Calculated properties

Q: What does PBEsol on rescaled r2SCAN geometries give for a free-standing (110) slab, 1.05 nm thick, of RuAl (ruthenium aluminide) (space group Pm-3m) (slab of 5 atomic layers, ordered N adlayer (7.9 atoms/nm²) on the top surface) (remark: functionals differ widely on its moments)?
A: The largest atomic magnetic moment is 0.00 μB.

Task: estimate the DFT-r2SCAN result for a free-standing (100) slab, 0.76 nm thick, of Rh (metallic rhodium) (space group Fm-3m) (4 monolayers) (remark: magnetic here, unlike the bulk, perhaps spuriously; functionals differ widely on its moments).
Answer: largest atomic magnetic moment 0.62 μB, lowest atomic magnetic moment (negative if opposed to the largest) 0.20 μB and net sum of the atomic magnetic moments (per 4-atom cell) 1.64 μB

Task: estimate the DFT-PBEsol result for (0001) cleavage through a layer of substitutional Cd on Co sites in Co (cobalt) (space group P6_3/mmc) (4.78 Cd atoms/nm² (1 per 4 primitive surface cells), charge-neutral supercell, cleaved between atomic layers 1.98 Å apart).
Answer: largest atomic magnetic moment (at a rigid opening of 2.2 Å) 1.78 μB and largest atomic magnetic moment (rigidly separated, far apart) 1.77 μB